Computed values

At the harmonic transition-state theory on r2SCAN+rVV10//rev-vdW-DF2 level, TaI5(ads) → TaI4(ads) + I(ads) on Si-terminated TaSi2(10-12) (remark: the same calculation in rev-vdW-DF2 missed its lab check on barriers; the saddle has no imaginary mode on a rigid slab; the saddle is mainly another motion than the bond's breaking; further bonds break past the saddle) shows a log10 k_fwd (s⁻¹) at 200 °C of 10.9, a log10 k_fwd (s⁻¹) at 300 °C of 11.2, a log10 k_fwd (s⁻¹) at 400 °C of 11.4 and a log10 of the reactive sticking coefficient at 300 °C of 0.0.

At the transition-state theory with Eckart tunneling on ωB97M-V//ωB97X-D3(BJ) level, the gas-phase silylation TaF5 + Si2H6 → Ta(SiH3)F4 + SiH3F (remark: not checked against measurements) shows a log₁₀[k_∞(100 °C)/(cm³ molec⁻¹ s⁻¹)] of -29.6, a log₁₀[k_∞(200 °C)/(cm³ molec⁻¹ s⁻¹)] of -26.4, a log₁₀[k_∞(300 °C)/(cm³ molec⁻¹ s⁻¹)] of -24.3 and a log₁₀[k_∞(400 °C)/(cm³ molec⁻¹ s⁻¹)] of -22.8.

According to ωB97M-V/C-PCM//B3LYP-D4, the cleavage of the Si–Si bond in the Si cluster model Si(SiH3)F2-SiH3 by HF in water (extra explicit waters: 6, etchant: 1 M, mechanism: associative) (remark: this method missed its lab check; in ωB97M-V/SMD it lies below a neighboring minimum, so is no barrier from that side) has a Gibbs free energy of TS3 (2 H transfers) relative to the separated reactants at 25 °C of 66.2 kJ/mol.

At the r2SCAN+rVV10 level, polar Pca2₁ ZrO2 with cation-site fractions of 3.12% Sc and 3.12% Nb (stress-free cell, one SQS of composition Zr30ScNbO64, uniform +P to -P reversal, polar ↔ spacer layers) (remark: another path to the same state is lower) shows a volume per cation site (TS) of 36.28 Å³ and a calculated band gap (at the transition state) of 4.08 eV.

At the r2SCAN meta-GGA level, an O atom (neighbours Ga at 1.81 Å (which has 3 O), Ga at 1.88 Å (4 O), Ga at 1.97 Å (5 O); 1.94 Å from the defect) at an O vacancy (charge +1; the missing O was bonded to 3 Ga; nearest metals Ga at 1.7 Å, Ga at 1.7 Å, Ga at 1.9 Å, Ga at 3.2 Å and Zn at 3.3 Å) in amorphous Ga-Zn oxide (Ga:Zn = 5:1) (remark: not checked against measurements; a learned potential made the glass; this form is never the stable one in HSE06) shows a Fermi contact coupling A_iso of ¹⁷O of -43.6 MHz, a ¹⁷O hyperfine principal value (smallest in magnitude) of -27.1 MHz, a ¹⁷O hyperfine tensor eigenvalue of second-largest magnitude of -27.5 MHz and a ¹⁷O HFC tensor principal value of greatest magnitude of -76.1 MHz.

According to HSE06 hybrid DFT, the Mg_Hf–v_O pair in hafnium oxide (HfO2) (#29) (lowest-energy configuration for each charge state) (remark: the supercell may bias an open shell's anisotropy; not checked against measurements) has a formation energy change ΔE_form at the VBM for defect charge -1 and a -1.5% hydrostatic change in cell volume of 2 meV, a formation energy change ΔE_form at the VBM for defect charge -1 and a +1.5% hydrostatic change in cell volume of -15 meV, a ΔE_form (-2% biaxial strain, (001) plane, q = -1, E_F at VBM) of -156 meV, a ΔE_form (+2% biaxial strain, (001) plane, q = -1, E_F at VBM) of 6 meV, a change in defect formation energy at -1% strain under uniaxial stress along [100], charge state -1, Fermi level at the VBM of -46 meV and a change in defect formation energy at +1% strain under uniaxial stress along [100], charge state -1, Fermi level at the VBM of 33 meV.

According to rev-vdW-DF2, SiCl3CH3 adsorbed on Si-terminated NiSi2(111) has an internal C-H bond length of the adsorbate of 1.10 Å, an internal C-Si bond length of the adsorbate of 1.85 Å and a length of the longest Si-Cl bond within the adsorbed species of 2.06 Å.

According to HSE06-D3(BJ)//r2SCAN+rVV10, the etch step (*N)2SiF2 + CF4(g) → (*N)SiF3 + *N(CF3) (CF4 breaking the Si-N back bond; once the site has reacted with 1 HF) on a-Si3N4 (4.3 F nm⁻², 4.3 NH nm⁻²) (Si site with initial bond lengths Si-F 1.58, 1.58 Å and Si-N 1.72, 1.74 Å, breaking the 1.72 Å bond, 1.16 nm² cell) (remark: its edge-sharing tetrahedra may be unusually reactive; one patch of a glass that a learned potential made; one site of one small amorphous model; the surface is metastable, as it has a lower form) has a calculated band gap of the thin slab with adsorbed products, including surface states of 5.06 eV.

At the transition-state theory on PBE0-D3(BJ) level, the gas-phase reaction Ta(NMe2)5 + H2 → TaH(NMe2)4 + HNMe2 (remark: not checked against measurements) shows a log10 of the rate per molecule in s⁻¹ at a co-reactant partial pressure of 100 Pa and 200 °C of -5.0, a log10 of the rate per molecule in s⁻¹ at a co-reactant partial pressure of 100 Pa and 300 °C of -3.4 and a log10 of the rate per molecule in s⁻¹ at a co-reactant partial pressure of 100 Pa and 400 °C of -2.4.

At the r2SCAN+rVV10 level, polar orthorhombic ZrO2 (space group 29) with cation-site K at 6.25% and compensating O vacancies on 4.69% of the O sublattice (fully relaxed (zero stress), one Zr30K2O61 SQS realization, single ferroelectric domain, Voigt axes 1 ∥ long lattice vector and 3 ∥ P counted from fluorite) (remark: a more distorted form of the stress-free polar phase is lower) shows a frozen-ion piezoelectric constant e33 of 0.52 C m⁻², an internal-strain contribution to the piezoelectric constant e33 of -1.80 C m⁻² and a C33 (clamped-ion) of 383 GPa.

At the r2SCAN meta-GGA level, an O atom (neighbours Ga at 1.84 Å (which has 4 O), Zn at 1.92 Å (4 O), In at 2.07 Å (5 O)) in amorphous InGaZnO4 of low density (5.53 g/cm³) (defect-free, quenched sample 8) (remark: not checked against measurements; a learned potential made the glass) shows an initial-state O 1s core-level shift (CLS) from the mean O binding energy in the defect-free film of 0.41 eV.

According to r2SCAN + Landauer transport, the hcp Ru(0001) / Ti-terminated Mn5Si3-type Ti5Si3(10-10) junction (listed from the bottom up, matched at 17:3 surface cells, strained by up to 2.5%, each crystal's close-packed rows turned from the last one's by 13°) (remark: this method missed its lab check on sharp joins of pure metals; an idealized interface) has an areal resistance of 2.71 fΩ m², a R̄ (incident from bottom Ru) of 87.3 %, a mean electron reflection probability for incidence from the upper Ti5Si3 of 27.9 % and a conductance per area from the Landauer formula of 0.2124 ×10¹⁵ S/m².

According to HSE06 on r2SCAN geometries, an In atom (bonded to 5 O at 2.03 to 2.25 Å) in amorphous In-Ga-Zn oxide (In:Ga:Zn = 2:1:2) (defect-free, quenched sample 1) (remark: such values missed their lab check, which had only other elements; a learned potential made the glass) has a ¹¹⁵In nuclear quadrupole coupling constant (C_Q) of -251 MHz.

At the PBEsol on r2SCAN geometries level, Co diffusion via vacancies in titanium tantalum nitride (TiTaN2) (#141) (ordered compound, not a random alloy, X_N–V_N pair (X = migrating atom)) (remark: not checked against measurements; activation energies built on it missed their lab check) shows an activation energy for migration in three dimensions of 2.46 eV and an E_saddle,max (solute hops) − E_min (solute–vacancy pair) of 2.03 eV.

At the optB88-vdW//r2SCAN+rVV10 level, the reaction aniline → NHPh* + H* (by N-H scission) on pristine W(110) (1.13 nm² supercell) (remark: r2SCAN+rVV10 missed its lab check on barriers) shows an energy barrier with respect to the adsorbed state of 0.91 eV and a transition-state energy referenced to the reactants at infinite separation of -2.00 eV.

According to LC-ωPBE-D3(BJ)/SMD//B3LYP-D4 with no outer waters, the aqueous conversion of [In(NCS)(H2O)5]²⁺ (octahedral, singlet, ligand bound by 1 N) to [In(NCS)(H2O)6]²⁺ (pentagonal bipyramidal, singlet, ligand bound by 1 N) (balanced by liquid water; ligand, in any protonation state: thiocyanate) (remark: not checked against measurements) has a ΔG⦵ at 25 °C of 27.0 kJ/mol.